| Crystal | Space group | System | Functional | Remark | Result |
|---|---|---|---|---|---|
| bare Ge(100), with buckled dimers (p(2×2)) | - | C atom (in C6H18N3Zr; bonded to 3 H and N; C-N 1.47 Å) of the adsorbed product of the step Zr(NMe2)4 → Zr(NMe2)3* + NMe2*, coverage 0.78 per nm² | r²SCAN on r²SCAN+rVV10 geometries | the product may have lower forms | Bader atomic charge q(C) in the electronic ground state 0.33 e; Bader charge of C with the core hole (hole charge included) -0.82 e; Bader electron gain ΔN of the adsorbate in response to core ionization (overestimates the transferred charge) 0.26 |
| aminated m-HfO2(001) surface with bridging NH2 and bridging OH coverages of 3.8 and 3.8 nm⁻², respectively | - | C atom (bonded to O and 2 C; one of 2 alike) of intact adsorbed acetylacetone (enol), adsorbed at an areal density of 0.95/nm² | r²SCAN on r²SCAN+rVV10 geometries | the surface is metastable, as it has a lower form; at best metastable, as a reacted form is lower; less sure, as electrons probably drifted into a level that the hole pulls down | Bader charge of C with the core hole (hole charge included) -0.51 e; Bader electron gain ΔN of the adsorbate in response to core ionization (overestimates the transferred charge) 0.29 |
| TiN(111) with NH adsorbed at 100% of the lattice positions that the next N atoms would occupy | - | C atom (bonded to 3 H and O; one of 4 alike) of intact adsorbed Hf(OMe)4, adsorbed at an areal density of 1.08/nm² | r²SCAN on r²SCAN+rVV10 geometries | an idealized termination | Bader atomic charge q(C) in the electronic ground state 0.57 e; highest minus lowest initial-state C 1s core-level shift (CLS) among like atoms 0.31 eV |
| (-111)-oriented monoclinic ZrO2 after surface hydroxylation (4.5 × 10¹⁴ OH/cm² in bridging sites) | - | C atom (bonded to H and 2 C; one of 4 alike) of intact adsorbed HfCp2Cl2, adsorbed at an areal density of 0.75/nm² | r²SCAN on r²SCAN+rVV10 geometries | partly dissociated, with a bond stretched by over 18%; at best metastable, as a reacted form is lower; a bond of the surface opens | Bader atomic charge q(C) in the electronic ground state -0.02 e; Bader charge of C with the core hole (hole charge included) -1.25 e; Bader electron gain ΔN of the adsorbate in response to core ionization (overestimates the transferred charge) 0.13; highest minus lowest initial-state C 1s core-level shift (CLS) among like atoms 0.06 eV |
| Ru(0001) fully covered with fcc-site H | - | C atom (in a molecule with no bond to the surface; bonded to 2 H and 2 C; one of 4 alike) of intact adsorbed HexSH, adsorbed at an areal density of 0.99/nm² | r²SCAN on r²SCAN+rVV10 geometries | the hole is probably overscreened in this small cell | Bader charge of C with the core hole (hole charge included) -1.05 e; Bader electron gain ΔN of the adsorbate in response to core ionization (overestimates the transferred charge) 0.18 |
| bare AlN(10-10) | - | C atom (in C2H6N; bonded to 3 H and N; C-N 1.42 Å) of reacted W(NtBu)2(NMe2)2 (split into C10H24N3W (on Al and N) and C2H6N (on Al)), coverage 0.59 per nm² | r²SCAN on r²SCAN+rVV10 geometries | other products may be lower | Bader atomic charge q(C) in the electronic ground state 0.38 e; Bader charge of C with the core hole (hole charge included) -0.73 e; Bader electron gain ΔN of the adsorbate in response to core ionization (overestimates the transferred charge) 0.16 |
| bare Si(100), with buckled dimers (p(2×2)) | - | C atom (bonded to 3 H and C; one of 6 alike) of intact adsorbed SiH2(NHtBu)2, coverage 0.42 per nm² | r²SCAN on r²SCAN+rVV10 geometries | at best metastable, as a reacted form is lower | Bader atomic charge q(C) in the electronic ground state 0.04 e; Bader charge of C with the core hole (hole charge included) -1.07 e; Bader electron gain ΔN of the adsorbate in response to core ionization (overestimates the transferred charge) 0.14; highest minus lowest initial-state C 1s core-level shift (CLS) among like atoms 0.43 eV |
| α-cristobalite SiO2(101) slab with single (Q3) silanols at a coverage of 4.9 nm⁻² | - | C atom (in C6H18N3Ta; bonded to 3 H and N; one of 6 alike) of the adsorbed product of the step O-Ta(NMe2)4* + H → O-Ta(NMe2)3* + HNMe2 (earlier: Ta(NMe2)5 binds at O-H and loses NMe2 as HNMe2), adsorbed at an areal density of 0.61/nm² | r²SCAN on r²SCAN+rVV10 geometries | the product may have lower forms | Bader atomic charge q(C) in the electronic ground state 0.41 e; Bader charge of C with the core hole (hole charge included) -0.75 e; Bader electron gain ΔN of the adsorbate in response to core ionization (overestimates the transferred charge) 0.09; highest minus lowest initial-state C 1s core-level shift (CLS) among like atoms 0.21 eV |
| hydroxylated wurtzite ZnO(10-10) slab with surface densities of 3.0 terminal OH, 3.0 bridging OH and 3.0 H2O per nm² | - | C atom (in C5H7O2; bonded to O and 2 C; one of 2 alike) of reacted acetylacetone (enol) (split into C5H7O2 (on Zn) and H (on O)), adsorbed at an areal density of 0.75/nm² | r²SCAN on r²SCAN+rVV10 geometries | other products may be lower; less sure, as electrons probably drifted into a level that the hole pulls down | Bader charge of C with the core hole (hole charge included) -0.36 e; Bader electron gain ΔN of the adsorbate in response to core ionization (overestimates the transferred charge) 0.19 |
| amorphous InGaZnO4 surface at a coverage of 6.9 OH per nm² | - | C atom (bonded to 3 C) of intact adsorbed Pt(MeCp)Me3, adsorbed at an areal density of 0.86/nm² | r²SCAN on r²SCAN+rVV10 geometries | one small patch, and a learned potential made the glass; the surface is metastable, as it has a lower form; partly dissociated, with a bond stretched by over 18%; a bond of the surface opens | Bader atomic charge q(C) in the electronic ground state -0.04 e; Bader charge of C with the core hole (hole charge included) -1.22 e; Bader electron gain ΔN of the adsorbate in response to core ionization (overestimates the transferred charge) 0.18 |
| clean Al(111) surface | - | C atom (in CH2O; bonded to 2 H and O, and to Al of the surface) of the adsorbed product of the step OMe* → H2C=O* + H* (earlier: OMe is adsorbed alone), adsorbed at an areal density of 0.91/nm² | r²SCAN on r²SCAN+rVV10 geometries | the product may have lower forms | Bader atomic charge q(C) in the electronic ground state -0.22 e; Bader charge of C with the core hole (hole charge included) -0.84 e; Bader electron gain ΔN of the adsorbate in response to core ionization (overestimates the transferred charge) 0.46 |
| clean Ta(110) surface | - | C atom (bonded to 3 H and N; one of 6 alike) of intact adsorbed HfCp(NMe2)3, adsorbed at an areal density of 0.81/nm² | r²SCAN on r²SCAN+rVV10 geometries | partly dissociated, with a bond stretched by over 18% | Bader atomic charge q(C) in the electronic ground state 0.29 e; Bader charge of C with the core hole (hole charge included) -0.82 e; Bader electron gain ΔN of the adsorbate in response to core ionization (overestimates the transferred charge) 0.64; highest minus lowest initial-state C 1s core-level shift (CLS) among like atoms 0.35 eV |
| La2O3(0001) (hexagonal, hydroxylated, 10.0 OH/nm²) | - | C atom (in C9H24N3Zr; bonded to 3 H and C; one of 3 alike) of the adsorbed product of the step O-H* + Zr(NEtMe)4 → O-Zr(NEtMe)3* + HNEtMe, adsorbed at an areal density of 0.83/nm² | r²SCAN on r²SCAN+rVV10 geometries | one of several forms of this termination; the surface is metastable, as it has a lower form; the product may have lower forms | Bader atomic charge q(C) in the electronic ground state 0.03 e; highest minus lowest initial-state C 1s core-level shift (CLS) among like atoms 0.29 eV |
| hydroxylated α-Al2O3(0001) slab carrying 15.3 bridging OH groups per square nanometer of surface | - | C atom (in C4H13AlN; bonded to 3 H and C) of the adsorbed product of the step O-H* + AlH3(NEtMe2) → O-AlH2(NEtMe2)* + H2, adsorbed at an areal density of 0.73/nm² | r²SCAN on r²SCAN+rVV10 geometries | the product may have lower forms | Bader atomic charge q(C) in the electronic ground state 0.05 e; Bader charge of C with the core hole (hole charge included) -1.11 e; Bader electron gain ΔN of the adsorbate in response to core ionization (overestimates the transferred charge) 0.07 |
| clean Pd(111) surface | - | C atom (in CO; bonded to O, and to 3 Pd of the surface) of the adsorbed product of the step CoCp(CO)2 → Co(C5H5)(CO)* + CO*, adsorbed at an areal density of 0.95/nm² | r²SCAN on r²SCAN+rVV10 geometries | may be in another magnetic state; the product may have lower forms | Bader atomic charge q(C) in the electronic ground state 0.87 e; Bader charge of C with the core hole (hole charge included) 0.15 e; Bader electron gain ΔN of the adsorbate in response to core ionization (overestimates the transferred charge) 1.17 |
| hexagonal VSi2 (vanadium disilicide) | P6222 | carbon trapped by the vanadium vacancy, C with 4 Si and 1 V neighbors | r²SCAN | - | q_Bader(C) -2.68 e; Bader atomic volume of carbon 13.9 Å3 |
| clean Pt(111) surface | - | C atom (in CH3; bonded to 3 H, and to Pt of the surface) of the adsorbed product of the step GaMe3 → GaMe2* + Me*, adsorbed at an areal density of 0.94/nm² | r²SCAN on r²SCAN+rVV10 geometries | the program warned about the relaxation's electronic state; the product may have lower forms | Bader atomic charge q(C) in the electronic ground state -0.14 e; Bader charge of C with the core hole (hole charge included) -1.05 e; Bader electron gain ΔN of the adsorbate in response to core ionization (overestimates the transferred charge) 0.78 |
| non-crystalline Si2N2O with 1.7 NH2, 3.4 OH and 3.4 NH terminations per nm² | - | C atom (bonded to O and 2 C, and to N of the surface) of intact adsorbed acetone, adsorbed at an areal density of 0.85/nm² | r²SCAN on r²SCAN+rVV10 geometries | one small patch, and a learned potential made the glass; the surface is metastable, as it has a lower form | Bader atomic charge q(C) in the electronic ground state 0.84 e; Bader charge of C with the core hole (hole charge included) -0.28 e; Bader electron gain ΔN of the adsorbate in response to core ionization (overestimates the transferred charge) 0.63 |
| amorphous Si3N4 surface with 4.3 NH2 and 4.3 NH groups per nm² | - | C atom (in C11H20O2; bonded to O and 2 C, and to N of the surface) of reacted 2,2,6,6-tetramethyl-3,5-heptanedione (enol) (inserted into a surface Si-N bond), adsorbed at an areal density of 0.43/nm² | r²SCAN on r²SCAN+rVV10 geometries | one small patch, and a learned potential made the glass; the surface is metastable, as it has a lower form; other products may be lower | Bader atomic charge q(C) in the electronic ground state 0.89 e; Bader charge of C with the core hole (hole charge included) -0.21 e; Bader electron gain ΔN of the adsorbate in response to core ionization (overestimates the transferred charge) 0.67 |
| bare (010) face of beta-Ga2O3 | - | C atom (bonded to 3 F and C; C-F 1.32 to 1.41 Å, C-C 1.50 Å) of intact adsorbed hexafluoroacetylacetone (enol), adsorbed at an areal density of 0.73/nm² | r²SCAN on r²SCAN+rVV10 geometries | the surface is metastable, as it has a lower form; at best metastable, as a reacted form is lower; a bond of the surface opens | Bader atomic charge q(C) in the electronic ground state 1.82 e |
| bare (10-10) face of GaN | - | C atom (in C2H5; bonded to 2 H and C, and to Ga of the surface; one of 2 alike) of reacted AlEt3 (split into C2H5Al (on Ga and N) and 2 × C2H5 (on Ga)), adsorbed at an areal density of 1.01/nm² | r²SCAN on r²SCAN+rVV10 geometries | other products may be lower | Bader atomic charge q(C) in the electronic ground state -0.35 e; Bader charge of C with the core hole (hole charge included) -1.16 e; Bader electron gain ΔN of the adsorbate in response to core ionization (overestimates the transferred charge) 0.38; highest minus lowest initial-state C 1s core-level shift (CLS) among like atoms 0.12 eV |
| bare rutile SnO2(110) | - | C atom (in C5H7O2; bonded to 3 H and C; one of 2 alike) of reacted acetylacetone (enol) (split into C5H7O2 (on Sn) and H (on O)), coverage 0.78 per nm² | r²SCAN on r²SCAN+rVV10 geometries | other products may be lower | Bader atomic charge q(C) in the electronic ground state 0.02 e; Bader charge of C with the core hole (hole charge included) -1.13 e; Bader electron gain ΔN of the adsorbate in response to core ionization (overestimates the transferred charge) 0.14 |